Computed values

Crystal, Space group, Case, Method, Remark, Result
γ-MoCuO4, "P-1, triclinic", "fluorine substituting for oxygen (site 6 of 12), substitution level 1/24", DFT-r2SCAN, -, total magnetic moment per cell 5 Bohr magnetons; maximum local spin moment 0.672 Bohr magnetons
rhombohedral Bi2AuSb, "R-3m, rhombohedral", -, DFT-HSE06, doubtful: it includes the strain energy of another functional's geometry, E_f 0.05 eV/atom